First-principles data

Task: estimate the revTPSS result for Hf6RuTeSe (P-6) (remark: doubtful: it includes the strain energy of another functional's geometry).
Answer: formation enthalpy -0.59 eV atom⁻¹

Q: What does DD-r²SCANH give for CsInZnF6 (P312)?
A: The computed E_gap is 10.35 eV.